Simulation summary

| Crystal | Symmetry | Case | Theory | m_e* [m₀] |
|---|---|---|---|---|
| Na2Se2S | Cmc2_1, no. 36 | - | r2SCAN+rVV10 | 0.39 |
| InTe | P63/mmc | sheet, 3 layers | r2SCAN+D3(BJ) | 0.31 |
| lanthanum oxide iodide (LaOI) | P4/nmm, no. 129 | - | optB86b-vdW | 0.85 |
| TaPO5 | P4/nmm, no. 129 | - | LAK | 2.51 |